First-principles data

We ran r2SCAN+rVV10 on BaSr2In2As4 [C2/m] and found that its elastic stiffness constant C11 is 82.0 GPa, its elastic stiffness constant C12 is 24.6 GPa, its elastic stiffness constant C13 is 13.3 GPa, its elastic stiffness constant C22 is 88.9 GPa, its elastic stiffness constant C23 is 25.7 GPa and its elastic stiffness constant C33 is 72.7 GPa.